Simulation summary

Ta2IrPd (#123)
functional: r2SCAN
reflectance (450 nm): 54 %
reflectance (550 nm): 57 %
reflectance (633 nm): 58 %
reflectance (650 nm): 59 %

Mg2Au4ZnAl (#166)
functional: r2SCAN
reflectance (450 nm): 84 %
reflectance (550 nm): 82 %
reflectance (633 nm): 74 %
reflectance (650 nm): 73 %

Y3Os (#62)
functional: r2SCAN
reflectance (450 nm): 53 %
reflectance (550 nm): 52 %
reflectance (633 nm): 52 %
reflectance (650 nm): 52 %

Ta5Sb (#65)
functional: r2SCAN
reflectance (450 nm): 48 %
reflectance (550 nm): 54 %
reflectance (633 nm): 59 %
reflectance (650 nm): 60 %

Ta6IrSn (#200)
functional: r2SCAN
reflectance (450 nm): 56 %
reflectance (550 nm): 65 %
reflectance (633 nm): 67 %
reflectance (650 nm): 66 %

BaIn2Al (#63)
functional: r2SCAN
reflectance (450 nm): 62 %
reflectance (550 nm): 60 %
reflectance (633 nm): 59 %
reflectance (650 nm): 58 %

GaZr4N3 (#194)
functional: r2SCAN
reflectance (450 nm): 59 %
reflectance (550 nm): 66 %
reflectance (633 nm): 64 %
reflectance (650 nm): 64 %

LaPd4Al (#65)
functional: r2SCAN
reflectance (450 nm): 52 %
reflectance (550 nm): 57 %
reflectance (633 nm): 59 %
reflectance (650 nm): 59 %

CaAgAu (Imm2)
functional: r2SCAN
reflectance (450 nm): 64 %
reflectance (550 nm): 70 %
reflectance (633 nm): 65 %
reflectance (650 nm): 62 %

BaCuSb (#194)
functional: r2SCAN+rVV10
reflectance (450 nm): 35 %
reflectance (550 nm): 47 %
reflectance (633 nm): 49 %
reflectance (650 nm): 49 %

Ti2MnPt (#123)
functional: r2SCAN
reflectance (450 nm): 41 %
reflectance (550 nm): 51 %
reflectance (633 nm): 55 %
reflectance (650 nm): 57 %

Rh2IrZn8 (#71)
functional: r2SCAN
reflectance (450 nm): 48 %
reflectance (550 nm): 52 %
reflectance (633 nm): 56 %
reflectance (650 nm): 56 %

CaLaSn2 (#38)
functional: r2SCAN
reflectance (450 nm): 49 %
reflectance (550 nm): 42 %
reflectance (633 nm): 44 %
reflectance (650 nm): 44 %

Ca2IrAgN (#123)
functional: r2SCAN
reflectance (450 nm): 52 %
reflectance (550 nm): 51 %
reflectance (633 nm): 53 %
reflectance (650 nm): 53 %

HfAu (#129)
functional: r2SCAN
reflectance (450 nm): 54 %
reflectance (550 nm): 48 %
reflectance (633 nm): 47 %
reflectance (650 nm): 48 %

BaRh2Ge2 (#70)
functional: r2SCAN
reflectance (450 nm): 38 %
reflectance (550 nm): 38 %
reflectance (633 nm): 42 %
reflectance (650 nm): 42 %

Ca5Zn4Ga (#123)
functional: r2SCAN
reflectance (450 nm): 58 %
reflectance (550 nm): 55 %
reflectance (633 nm): 49 %
reflectance (650 nm): 51 %

LaSi2 (P6/mmm)
functional: r2SCAN
reflectance (450 nm): 56 %
reflectance (550 nm): 60 %
reflectance (633 nm): 63 %
reflectance (650 nm): 64 %

Sc7Bi (#225)
functional: r2SCAN
reflectance (450 nm): 49 %
reflectance (550 nm): 51 %
reflectance (633 nm): 56 %
reflectance (650 nm): 55 %

SrCu (#194)
functional: r2SCAN+rVV10
reflectance (450 nm): 44 %
reflectance (550 nm): 65 %
reflectance (633 nm): 69 %
reflectance (650 nm): 70 %

Sc2OsPt (#225)
functional: r2SCAN
reflectance (450 nm): 39 %
reflectance (550 nm): 46 %
reflectance (633 nm): 61 %
reflectance (650 nm): 64 %

Cu2SnS3 (#44)
functional: r2SCAN
reflectance (450 nm): 26 %
reflectance (550 nm): 26 %
reflectance (633 nm): 25 %
reflectance (650 nm): 27 %

LaTi2Rh2 (#139)
functional: r2SCAN
reflectance (450 nm): 46 %
reflectance (550 nm): 51 %
reflectance (633 nm): 54 %
reflectance (650 nm): 53 %

Nb3PdAu (#107)
functional: r2SCAN
reflectance (450 nm): 56 %
reflectance (550 nm): 58 %
reflectance (633 nm): 57 %
reflectance (650 nm): 58 %